DFT results

Q: What does HSE06-D3(BJ)//r2SCAN+rVV10 give for the etch step (*O)SiF3 + Cl2(g) → *OCl + SiClF3(g) (Cl2 breaking the last Si-O back bond; once the site has reacted with 1 HF) on a-SiO2 with 4.1 surface OH sites per nm² (at the Si that starts bonded to F at 1.56, F at 1.57, F at 1.58 and O at 1.59 Å, whose 1.59 Å bond breaks, 1.45 nm² cell) (remark: not checked against measurements; one patch of a glass that a learned potential made; one site of one small amorphous model; the surface is metastable, as it has a lower form)?
A: The adsorption energy before reaction (negative if bound) is -0.35 eV, the reaction energy (from the separated reactants to the separated products) is 1.53 eV, the reaction energy (from the separated reactants to the adsorbed products, before desorption) is 1.13 eV and the desorption energy of the gaseous product is 0.40 eV.

Q: What does rev-vdW-DF2//r2SCAN+rVV10 give for the etch step (*Si)(*SiH)2SiH + I(g) → (*Si)(*SiH)2Si• + HI(g) (I• taking H) on H/Si(110) at a coverage of one H on every top-layer Si atom (1.25 nm² cell) (remark: not checked against measurements; without the halogen atom's spin-orbit coupling)?
A: The adsorption energy before reaction (negative if bound) is -0.61 eV and the reaction energy (from the separated reactants to the separated products) is 0.02 eV.